Simulation summary

DD-PBE0 on HSE06 geometries gives an yttrium-on-zirconium substitution adjacent to the hydrogen interstitial (Y_Zr–H_i) in monoclinic zirconium oxide (P21/c) (charge +1, spin 1/2, about C1 symmetry, nucleus: Zr with 7 O at 2.06 to 2.31 Å, 2.13 Å from the atom with the most spin) (remark: a lower, rearranged state exists; the isotropic part lacks core polarization) a ⁹¹Zr dipolar hyperfine term T (A∥ = a_iso + 2T) of 0.34 MHz.
HSE06 gives a gallium-on-hafnium substitution adjacent to a lanthanum-on-hafnium substitution (Ga_Hf–La_Hf) in ordered Hf0.5Zr0.5O2 (Pc) (polar orthorhombic phase, Hf and Zr in alternate (001) planes, charge -1, spin 1/2, about C1 symmetry, nucleus: Zr with 7 O at 2.05 to 2.24 Å, 2.24 Å from the atom with the most spin) (remark: this charge is never the stable one; the isotropic part lacks core polarization) a ⁹¹Zr dipolar hyperfine term T (A∥ = a_iso + 2T) of 0.55 MHz.